DFT results

r2SCAN meta-GGA predicts that the (100) surface of Sc2MnGe2 [P4/mbm] (6.5 Å film) (remark: not the ground state) has a magnetization M of 0.83 μ_B/atom.
r2SCAN meta-GGA gives monoclinic TaNi5 [No. 12] an enthalpy of formation of -0.20 eV atom⁻¹.